compound	symmetry	system	method	result
orthorhombic NY3Zn	Cmcm	-	DFT-r2SCAN	site moments (Zn) -0.07 μB
monoclinic Cu2Ga5Sc4	P2/m	-	DFT-r2SCAN	unscreened plasma energy of free electrons 4.25 eV; least unscreened plasma energy over polarisations 3.45 eV; lowest plasmon 14.08 eV; plasmonic quality −ε1/ε2 at 633 nm 0.10; sunlight absorbed by an opaque piece 40 %; daylight through a 10 nm film 30 %
orthorhombic AuCa4InN2	Amm2	-	DFT-r2SCAN	states at the Fermi level per eV per atom of its element (Ca 3d) 0.10; states at the Fermi level per eV per atom of its element (Au 5d) 0.046; states at the Fermi level per eV per atom of its element (In 5s) 0.024; states at the Fermi level per eV per atom of its element (In 5p) 0.77; states at the Fermi level per eV per atom of its element (N 2p) 0.083
Cr2O3	R-3	-	r2SCAN+U	electron density of states mass 4.2 m_e; effective density of conduction states at 300 K 2.2e+20 per cm³; distance to the next conduction band of its spin 0.00 eV; distance to the conduction bottom of the other spin 0.57 eV; hole mass 3.4 m_e; hole density of states mass 4.5 m_e
La2Rh3PdAs4	P-4m2	-	DFT-r2SCAN	plasma frequency 3.45 eV; rms Fermi velocity 4.07 ×10⁵ m/s; resistivity times mean free path 17.9 ×10⁻¹⁶ Ω m²; lowest plasma frequency 2.32 eV; highest plasma frequency 3.89 eV; resistivity times mean free path along best axis 14.3 ×10⁻¹⁶ Ω m²
Sc3FeSn3	C2/m	-	DFT-r2SCAN	largest spin moment within a sphere 2.53 μB
Sr3Y3ScS8	R-3m	-	DFT-r2SCAN	mean Bader charge (Sr) 1.46 e; mean Bader charge (Y) 1.92 e; mean Bader charge (Sc) 1.83 e; mean Bader charge (S) -1.50 e
hexagonal In5IrY3	P-62m	-	DFT-r2SCAN	plasma frequency 3.05 eV; rms Fermi velocity 5.30 ×10⁵ m/s; resistivity times mean free path 28.9 ×10⁻¹⁶ Ω m²; lowest plasma frequency 2.79 eV; highest plasma frequency 3.17 eV; resistivity times mean free path along best axis 27.9 ×10⁻¹⁶ Ω m²
PrRu2Al10	Cmcm	-	DFT-r2SCAN	plasma frequency 2.20 eV; rms Fermi velocity 3.77 ×10⁵ m/s; resistivity times mean free path 41.8 ×10⁻¹⁶ Ω m²; lowest plasma frequency 2.04 eV; highest plasma frequency 2.28 eV; resistivity times mean free path along best axis 38.8 ×10⁻¹⁶ Ω m²
orthorhombic FeNV3	Cmcm	-	DFT-r2SCAN	energy of formation -0.57 eV/atom
orthorhombic AuMg3Sn	Pmma	119Sn Mössbauer spectrum	DFT-r2SCAN	isomer shift against CaSnO3 or SnO2 (Sn) 2.34 mm/s; quadrupole splitting (Sn) -0.90 mm/s; field gradient Vzz (Sn) 10.8 ×10²¹ V/m²; field gradient's asymmetry (Sn) 0.06
cubic AgCa3Cs4F12	Im-3m	-	DFT-r2SCAN	electron density of states mass 13 m_e; effective density of conduction states at 300 K 1.1e+21 per cm³; distance to the next conduction band of its spin 4.88 eV; hole mass 5.5 m_e; hole density of states mass 8.4 m_e; effective density of valence states at 300 K 6.1e+20 per cm³
tetragonal Ba2Pt4Sn3Sr	P-4m2	-	DFT-r2SCAN	energy of formation -0.84 eV/atom
FeNi6Cu	P4/mmm	-	DFT-r2SCAN	log moment slope with log volume 0.63; hydrostatic bulk modulus 208 GPa
tetragonal Al2MgY	P4/mmm	-	DFT-r2SCAN	permittivity at 633 nm (ε1) 2.2; permittivity at 633 nm (ε2) 29
monoclinic CrP2S7Tl	C2	-	r2SCAN shifted to the HSE06 gap	refractive index at 589 nm (perpendicular to the ab plane) 2.44; refractive index at 589 nm (along b) 2.57; refractive index at 589 nm (along a) 2.66